Computed values

DFT (LDA) gives an aluminum dopant on a germanium site (Al_Ge) in a sheet of GeSe (germanium(II) selenide) (6.25% Al) (remark: doubtful) a calculated largest Eg near the Fermi energy of 1.128 eV. OFR2 gives Sb substituting for Pb (site 2 of 3) in Pb4S3Te in Cm (12.5% Sb) a calculated largest Eg near the Fermi energy of 0.228 eV and a calculated energy separation between the highest filled and lowest empty states of 0.000 eV. Hartree-Fock gives Ca2HgSn in Fm-3m (remark: doubtful) a calculated largest Eg near the Fermi energy of 3.683 eV and a calculated energy separation between the highest filled and lowest empty states of 3.683 eV. hybrid DFT (HSE06) gives an arsenic dopant on a sulfur site (As_S) in Be3ZnS2Se2 in Cmm2 (1 in 8) a calculated largest Eg near the Fermi energy of 1.789 eV, a calculated energy separation between the highest filled and lowest empty states of 0.821 eV, a net spin magnetization integrated over the cell of 1 Bohr magnetons and a maximum site-projected spin moment of 0.269 Bohr magnetons. WC gives a neutral fluorine-site vacancy (V_F) (site 1 of 3) in MgAuF5 in P-1 (28-atom cell) (remark: doubtful: a missing or small moment may come from starting with too little spin, or none) a calculated largest Eg near the Fermi energy of 2.485 eV and a calculated energy separation between the highest filled and lowest empty states of 0.000 eV. hybrid DFT (HSE06) gives an oxygen dopant on a fluorine site (O_F) in ZnReF6 in R-3 (4.17% O) a calculated largest Eg near the Fermi energy of 2.682 eV, a calculated energy separation between the highest filled and lowest empty states of 2.682 eV, a net spin magnetization integrated over the cell of 9 Bohr magnetons and a maximum site-projected spin moment of 1.815 Bohr magnetons. HISS gives Li2Cu2TeO6 in C2/m a calculated largest Eg near the Fermi energy of 4.968 eV, a calculated energy separation between the highest filled and lowest empty states of 4.968 eV and a maximum site-projected spin moment of 0.771 Bohr magnetons. DD-r²SCANH gives a neutral manganese self-interstitial (Mn_i) in CsLiMnTe2 in I-4m2 (45-atom cell) (remark: not the ground state) a calculated largest Eg near the Fermi energy of 1.268 eV, a net spin magnetization integrated over the cell of 48 Bohr magnetons and a maximum site-projected spin moment of 4.502 Bohr magnetons. DFT (PBEsol) gives Si (elemental silicon) in P2_1/m a calculated largest Eg near the Fermi energy of 0.671 eV and a calculated energy separation between the highest filled and lowest empty states of 0.671 eV. Experiment gives Si (cubic, Fd-3m) a band gap of 1.12 eV (298 K). optB88-vdW gives SrIn2SnO6 in R3 a calculated largest Eg near the Fermi energy of 1.416 eV and a calculated energy separation between the highest filled and lowest empty states of 1.416 eV. DFT (PBEsol) gives K2AcBiSe4 in P2/m a calculated largest Eg near the Fermi energy of 1.736 eV and a calculated energy separation between the highest filled and lowest empty states of 1.736 eV. HISS predicts that a lead dopant on a germanium site (Pb_Ge) in GeSb2Te4 (GST-124) in R3m (1 in 4) has a calculated largest Eg near the Fermi energy of 0.368 eV and a calculated energy separation between the highest filled and lowest empty states of 0.368 eV.